(4-1-30)-oriented cobalt surface (space group P63/mmc, hexagonal), unreconstructed stepped surface, (10-10) terraces with closely spaced top two planes, edge termination second lowest in PBEsol energy, with 5-fold coordinated Co as its least coordinated atom; r²SCAN+rVV10 on rescaled PBEsol geometries (remark: not checked against measurements); work function Φ 4.44 eV [measured: Co (phase not stated): work function 5 eV (clean surface in vacuum)]